| Compound | Case | Functional | Remark | Result |
|---|---|---|---|---|
| an isolated pair of neutral O and Lu atoms | lowest electronic state found, spin-unrestricted | scalar-relativistic r²SCAN | - | net number of unpaired spins (0.5 Å apart) 3; net number of unpaired spins (0.6 Å apart) 3; net number of unpaired spins (0.7 Å apart) 1; net number of unpaired spins (0.8 Å apart) 1; net number of unpaired spins (0.9 Å apart) 1; net number of unpaired spins (1 Å apart) 1 |
| isolated neutral As–Sn atom pair | lowest-lying state found, unrestricted orbitals | scalar-relativistic r²SCAN | - | net number of unpaired spins (1.4 Å apart) 1; net number of unpaired spins (1.5 Å apart) 1; net number of unpaired spins (1.6 Å apart) 1; net number of unpaired spins (1.8 Å apart) 1; net number of unpaired spins (2 Å apart) 1; net number of unpaired spins (2.2 Å apart) 1 |
| isolated neutral C–Au atom pair | lowest-lying state found, unrestricted orbitals | scalar-relativistic r²SCAN | - | net number of unpaired spins (0.5 Å apart) 3; net number of unpaired spins (0.6 Å apart) 3; net number of unpaired spins (0.7 Å apart) 1; net number of unpaired spins (0.8 Å apart) 1; net number of unpaired spins (0.9 Å apart) 1; net number of unpaired spins (1 Å apart) 1 |
| isolated neutral Xe atom | lowest-energy state found with spin polarization allowed | scalar-relativistic r²SCAN | - | net number of unpaired spins 0.00; highest occupied orbital energy -8.59 eV |
| isolated neutral He–Ba atom pair | lowest-lying state found, unrestricted orbitals | scalar-relativistic Hartree-Fock | unlike r2SCAN's | net number of unpaired spins (0.2 Å apart) 0.00; net number of unpaired spins (0.25 Å apart) 0.00; net number of unpaired spins (0.3 Å apart) 0.00; net number of unpaired spins (0.7 Å apart) 0.00; net number of unpaired spins (0.8 Å apart) 0.00; net number of unpaired spins (0.9 Å apart) 0.00 |
| isolated neutral Mn–Ta atom pair | lowest-lying state found, unrestricted orbitals | scalar-relativistic CCSD(T) | unlike r2SCAN's | net number of unpaired spins (0.4 Å apart) 2; net number of unpaired spins (0.7 Å apart) 0.00 |
| an isolated pair of neutral B and Ti atoms | lowest electronic state found, spin-unrestricted | scalar-relativistic r²SCAN | - | net number of unpaired spins (0.1 Å apart) 3; net number of unpaired spins (0.125 Å apart) 3; net number of unpaired spins (0.15 Å apart) 3; net number of unpaired spins (0.2 Å apart) 3; net number of unpaired spins (0.25 Å apart) 1; net number of unpaired spins (0.3 Å apart) 1 |
| an isolated pair of neutral S and La atoms | lowest electronic state found, spin-unrestricted | scalar-relativistic r²SCAN | - | net number of unpaired spins (0.7 Å apart) 1; net number of unpaired spins (0.8 Å apart) 1; net number of unpaired spins (0.9 Å apart) 1; net number of unpaired spins (1 Å apart) 1; net number of unpaired spins (1.1 Å apart) 3; net number of unpaired spins (1.2 Å apart) 3 |
| isolated neutral Li–Pd atom pair | lowest-lying state found, unrestricted orbitals | scalar-relativistic r²SCAN | - | net number of unpaired spins (0.35 Å apart) 1; net number of unpaired spins (0.4 Å apart) 1; net number of unpaired spins (0.45 Å apart) 1; net number of unpaired spins (0.5 Å apart) 1; net number of unpaired spins (0.6 Å apart) 1; net number of unpaired spins (0.7 Å apart) 1 |
| an isolated pair of neutral Co and Ge atoms | lowest electronic state found, spin-unrestricted | scalar-relativistic r²SCAN | - | net number of unpaired spins (0.25 Å apart) 1; net number of unpaired spins (0.3 Å apart) 3; net number of unpaired spins (0.35 Å apart) 1; net number of unpaired spins (0.4 Å apart) 1; net number of unpaired spins (0.45 Å apart) 1; net number of unpaired spins (0.5 Å apart) 1 |
| isolated neutral Ne–Zn atom pair | lowest-lying state found, unrestricted orbitals | scalar-relativistic r²SCAN | - | net number of unpaired spins (1.6 Å apart) 0.00; net number of unpaired spins (1.8 Å apart) 0.00; net number of unpaired spins (2 Å apart) 0.00; net number of unpaired spins (2.2 Å apart) 0.00; net number of unpaired spins (2.4 Å apart) 0.00; net number of unpaired spins (2.6 Å apart) 0.00 |
| isolated system of two neutral gallium atoms | lowest-lying state found, unrestricted orbitals | scalar-relativistic r²SCAN | - | net number of unpaired spins (2 Å apart) 2; net number of unpaired spins (2.2 Å apart) 2 |
| isolated neutral He–Y atom pair | lowest-lying state found, unrestricted orbitals | scalar-relativistic r²SCAN | spin-contaminated, so the true ground state's may differ | net number of unpaired spins (1.8 Å apart) 1; net number of unpaired spins (2 Å apart) 1; net number of unpaired spins (2.2 Å apart) 1; net number of unpaired spins (2.4 Å apart) 1; net number of unpaired spins (2.6 Å apart) 1; net number of unpaired spins (2.8 Å apart) 1 |
| an isolated pair of neutral P and Zr atoms | lowest electronic state found, spin-unrestricted | scalar-relativistic r²SCAN | spin-contaminated, so the true ground state's may differ | net number of unpaired spins (1.6 Å apart) 1 |
| an isolated pair of neutral Sc and Mo atoms | lowest electronic state found, spin-unrestricted | scalar-relativistic MP2 | less sure, as one determinant describes the pair poorly; unlike r2SCAN's | net number of unpaired spins (1.8 Å apart) 1; net number of unpaired spins (2 Å apart) 1 |
| isolated neutral Sr–Rh atom pair | lowest-lying state found, unrestricted orbitals | scalar-relativistic ωB97M-V | unlike r2SCAN's | net number of unpaired spins (0.4 Å apart) 3 |
| isolated neutral Kr–Mo atom pair | lowest-lying state found, unrestricted orbitals | scalar-relativistic ωB97M-V | unlike r2SCAN's | net number of unpaired spins (1.3 Å apart) 0.00; net number of unpaired spins (2.2 Å apart) 4 |
| an isolated pair of neutral Ge and Ba atoms | lowest electronic state found, spin-unrestricted | scalar-relativistic CCSD(T) | unlike r2SCAN's | net number of unpaired spins (0.45 Å apart) 2; net number of unpaired spins (2.4 Å apart) 0.00; net number of unpaired spins (2.6 Å apart) 4 |
| an isolated pair of neutral S and Ti atoms | lowest electronic state found, spin-unrestricted | scalar-relativistic Hartree-Fock | unlike r2SCAN's | net number of unpaired spins (0.35 Å apart) 2; net number of unpaired spins (0.4 Å apart) 2; net number of unpaired spins (0.45 Å apart) 2; net number of unpaired spins (0.5 Å apart) 2; net number of unpaired spins (1.1 Å apart) 4; net number of unpaired spins (1.3 Å apart) 0.00 |
| isolated neutral Rh–Cs atom pair | lowest-lying state found, unrestricted orbitals | scalar-relativistic LDA | unlike r2SCAN's | net number of unpaired spins (0.7 Å apart) 2 |
| isolated neutral Xe–Os atom pair | lowest-lying state found, unrestricted orbitals | scalar-relativistic MP2 | unlike r2SCAN's | net number of unpaired spins (1.2 Å apart) 0.00 |
| isolated neutral Ti–Pb atom pair | lowest-lying state found, unrestricted orbitals | scalar-relativistic CCSD(T) | less sure, as one determinant describes the pair poorly; unlike r2SCAN's | net number of unpaired spins (1.6 Å apart) 0.00 |
| isolated neutral B–Ta atom pair | lowest-lying state found, unrestricted orbitals | scalar-relativistic r²SCAN | - | net number of unpaired spins (1.5 Å apart) 2; net number of unpaired spins (1.6 Å apart) 2; net number of unpaired spins (1.8 Å apart) 4 |
| isolated neutral Cr–Ni atom pair | lowest-lying state found, unrestricted orbitals | scalar-relativistic LDA | unlike r2SCAN's | net number of unpaired spins (0.9 Å apart) 2 |
| isolated neutral Se–Mo atom pair | lowest-lying state found, unrestricted orbitals | scalar-relativistic MP2 | unlike r2SCAN's | net number of unpaired spins (1.4 Å apart) 2; net number of unpaired spins (1.5 Å apart) 2; net number of unpaired spins (1.6 Å apart) 2; net number of unpaired spins (1.8 Å apart) 2 |
| an isolated pair of neutral Cu and Cd atoms | lowest electronic state found, spin-unrestricted | scalar-relativistic PBE0 | unlike r2SCAN's | net number of unpaired spins (0.5 Å apart) 1; net number of unpaired spins (0.8 Å apart) 1 |
| isolated neutral Zr–La atom pair | lowest-lying state found, unrestricted orbitals | scalar-relativistic r²SCAN | - | net number of unpaired spins (0.8 Å apart) 1; net number of unpaired spins (0.9 Å apart) 1; net number of unpaired spins (1 Å apart) 1; net number of unpaired spins (1.1 Å apart) 1; net number of unpaired spins (1.2 Å apart) 3; net number of unpaired spins (1.3 Å apart) 3 |
| an isolated pair of neutral B and As atoms | lowest electronic state found, spin-unrestricted | scalar-relativistic r²SCAN | - | net number of unpaired spins (1.5 Å apart) 0.00; net number of unpaired spins (1.6 Å apart) 2 |
| isolated neutral N–Sn atom pair | lowest-lying state found, unrestricted orbitals | scalar-relativistic r²SCAN | - | net number of unpaired spins (1.6 Å apart) 1; net number of unpaired spins (1.8 Å apart) 1 |
| isolated neutral Si–Sn atom pair | lowest-lying state found, unrestricted orbitals | scalar-relativistic MP2 | unlike r2SCAN's | net number of unpaired spins (0.5 Å apart) 0.00; net number of unpaired spins (2 Å apart) 0.00 |
| isolated neutral Mn–Ga atom pair | lowest-lying state found, unrestricted orbitals | scalar-relativistic MP2 | unlike r2SCAN's | net number of unpaired spins (1.1 Å apart) 0.00; net number of unpaired spins (1.3 Å apart) 0.00 |
| isolated neutral Cu–I atom pair | lowest-lying state found, unrestricted orbitals | scalar-relativistic r²SCAN | - | net number of unpaired spins (0.3 Å apart) 0.00; net number of unpaired spins (0.35 Å apart) 2; net number of unpaired spins (0.45 Å apart) 2; net number of unpaired spins (0.5 Å apart) 2; net number of unpaired spins (0.6 Å apart) 2; net number of unpaired spins (0.8 Å apart) 0.00 |